Within r2SCAN, hexagonal W7Si14N28F (space group P-6) is found to have an energy of formation of -1.11 eV/atom.
Within r2SCAN, monoclinic Hg3Cs2C22 (space group P2/m) is found to have an energy of formation of -0.04 eV/atom.
Within r2SCAN+U, monoclinic NiCrO7Se (space group P21) is found to have an energy of formation of -1.18 eV/atom.
tetragonal SnGa2MgLi4O8 (space group P43) was studied in r2SCAN, where its energy of formation equals -2.21 eV/atom.
orthorhombic TiGeO4 (space group Cmcm) was studied in r2SCAN, where its energy of formation equals -2.44 eV/atom.
Ag3Co3TiO8 (space group P2/m) was studied in r2SCAN+U+rVV10, where its energy of formation equals -1.34 eV/atom.
CuAl2TaN4 (space group P-3m1) was studied in r2SCAN, where its energy of formation equals -1.14 eV/atom.
tetragonal Fe8LaCa3As8 (space group P4/mmm) was studied in r2SCAN, where its energy of formation equals -0.62 eV/atom.
tetragonal Al44GaThSi14 (space group P4/m) was studied in r2SCAN, where its energy of formation equals 0.14 eV/atom.
Within r2SCAN, AuTaO4 (space group Cmmm) is found to have an energy of formation of -1.73 eV/atom.
Within r2SCAN+rVV10, rhombohedral Ni27CsGe9Te18 (space group R3m) is found to have an energy of formation of -0.24 eV/atom.
Within HSE06, Ag16PbMg7Ge8Se32 (space group P-4) is found to have an energy of formation of -0.54 eV/atom.
cubic Ni3FeSi8 (space group Pm-3m) was studied in r2SCAN, where its energy of formation equals -0.36 eV/atom.
monoclinic Al3N4H3 (space group P21) was studied in r2SCAN, where its energy of formation equals -1.09 eV/atom.
monoclinic CdMgSi2As4 (space group Pc) was studied in r2SCANh, where its energy of formation equals -0.33 eV/atom.
LaBr2 (space group P-3m1) was studied in r2SCAN+D4, where its energy of formation equals -1.98 eV/atom.
tetragonal Ga4PdCsGe2 (space group P4/mmm) was studied in r2SCAN+rVV10, where its energy of formation equals -0.20 eV/atom.
monoclinic AcLaN2 (space group Cm) (no spin) was studied in r2SCAN+rVV10, where its energy of formation equals -1.47 eV/atom.
Y4GaTe3 (space group P63/mmc) was studied in r2SCAN, where its energy of formation equals -1.33 eV/atom.
rhombohedral HfKAsSe (space group R3m) was studied in r2SCAN, where its energy of formation equals -1.28 eV/atom.
Within r2SCAN+U, triclinic Bi5La3O12 (space group P1) is found to have an energy of formation of -2.31 eV/atom.
Within r2SCAN, ZrMo7N8 (space group P3m1) is found to have an energy of formation of -0.63 eV/atom.
triclinic ScMn2SbO6 (space group P1) was studied in r2SCAN+U, where its energy of formation equals -2.42 eV/atom.
BaCaPd3PtTl2In2 (space group Pm) was studied in PBEsol, where its energy of formation equals -0.52 eV/atom.
tetragonal Mo6BaO12 (space group I4/m) was studied in HSE06, where its energy of formation equals -2.06 eV/atom.
Within r2SCAN+U, AlMoO3 (space group P21/m) is found to have an energy of formation of -2.57 eV/atom.
trigonal Sc6B8NF (space group P3m1) was studied in r2SCAN, where its energy of formation equals -1.27 eV/atom.
Within r2SCAN, monoclinic Ti8Fe2Sr15O35 (space group C2/c) is found to have an energy of formation of -3.19 eV/atom.
triclinic H9O49PbFe5S12 (space group P1) was studied in r2SCAN+U, where its energy of formation equals -1.48 eV/atom.
Within r2SCAN+rVV10, trigonal ordered TaTe1.5S0.5 (space group P-3m1) is found to have an energy of formation of -0.57 eV/atom.
Within HSE06, Ba3BiBO3 (space group P63/mmc) is found to have an energy of formation of -2.38 eV/atom.
K7Hg4TlTe4 (space group P-43m) was studied in r2SCAN+rVV10, where its energy of formation equals -0.81 eV/atom.